Calculated properties

SrRuFeO6 (space group P312, #149), (11-20) slab, t_film = 5.0 Å | HLE17 | net magnetization 0.44 μ_B/atom
corundum-type V2O3, (10-11) slab, t_film = 6.0 Å | HISS | net magnetization 0.80 μ_B/atom